Simulation summary

According to r²SCAN, Ag2HgSiS2Te2 [Fmm2] has an E_f of -0.26 eV/atom.
At the rMS-RPBEl level, NbW [Pm-3m] shows a volume of 16.7 Å³ per atom.
According to r²SCAN-L, CuRhSiZn [F-43m, cubic] has a density of electronic states g(E) within roughly 0.2 eV on either side of the Fermi level of 0.428 states/eV per atom and a Fermi-surface average of vF of 7.161 10⁵ m/s.
At the r²SCAN+SOC level, CIrNPtSr2 [F222, orthorhombic] shows an E_f of -0.57 eV/atom.
At the PBEsol level, BaCsIO6Sr [R3, rhombohedral] shows a mass per unit volume of 5.217 g cm⁻³, a unit-cell edge length c of 17.18 Å, a mean interatomic distance between strontium and its 6 nearest neighbouring atoms of 2.497 Å and a mean interatomic distance between barium and its 6 nearest neighbouring atoms of 2.775 Å.
According to HSE06, AlAsSZn [R3m, rhombohedral] (+3% biaxial strain in the (10-10) plane) has a theoretical smallest valence-to-conduction band gap at the same k-point of 1.853 eV.
According to rVV10, GeSbTe3 [R-3, rhombohedral] has a volume of 33.7 Å³ per atom.
According to PBEsol+SOC, L12 GeNi3 has a theoretical electronic band gap of 0.00 eV.
According to r²SCAN, Sc2Zr2SiGe3As4 [Fmm2] has a density of electronic states g(E) within roughly 0.4 eV on either side of the Fermi level of 0.494 states/eV per atom, a highest Γ-point phonon frequency of the simulation cell of 259.0 cm-1 and a mixing energy relative to ScZrGe2As2 and ScZrSi2As2 in the P4mm structure of 2.939 meV per atom.
According to HSE06, BrNaO6Ra2 [Fm-3m, cubic] (-1.5% biaxial strain in the (001) plane, other dimensions held) has a minimum optical phonon frequency ω_min at the Γ point (imaginary modes negative) of 94.29 cm-1.
At the r²SCAN level, Re3Ru5 [P-6m2, hexagonal] shows a volume of 13.9 Å³ per atom.
At the PBEsol level, Zr3W3Ge2Si [P-62m] shows a volume of 16.8 Å³ per atom.
At the HSE06 level, Cu2NiZn3 [P4/mmm, tetragonal] shows a density of electronic states g(E) within roughly 0.2 eV on either side of the Fermi level of 0.275 states/eV per atom.
At the HISS+SOC level, TiRuCoP2 [I-4m2] shows a density of electronic states g(E) within roughly 0.2 eV on either side of the Fermi level of 0.262 states/eV per atom.
At the MACE-MPA-0 (machine-learned potential) level, Au2GeS3 [Cc, monoclinic] shows a minimum optical phonon frequency ω_min at the Γ point (imaginary modes negative) of 26.69 cm-1.
At the PET-OMat-S (machine-learned potential) level, P2V3Zr [I4mm, tetragonal] shows an elastic stiffness constant C44 of 90.10 GPa and a Poisson's ratio from the Hill-averaged bulk and shear moduli of 0.296.